{"formula": "polar orthorhombic (Pca21) HfO2 with La on 3.12% of the cation sites, Al on 3.12% of the cation sites and compensating vacancies on 1.56% of the O sites", "case": "stress-free, one quasi-random Hf30LaAlO63 cell, uniform polarization reversal with the polar and spacer layers swapping roles", "xc": "GGA-PBEsol", "remark": "not checked against measurements; another path to the same state is lower", "transition-state energy for polarization switching, relative to the initial polar state [meV per formula unit]": 79.4}
{"formula": "wurtzite AlN containing 16.7 at.% scandium relative to total cations", "case": "Al40Sc8N48 SQS (one configuration), (0001) film strained biaxially by 0%, homogeneous +P to -P or reverse switching through the layered hexagonal structure", "xc": "HSE06 on r2SCAN+rVV10 geometries", "remark": "not checked against measurements", "transition-state energy for polarization switching, relative to the initial polar state [meV per formula unit]": 327.2}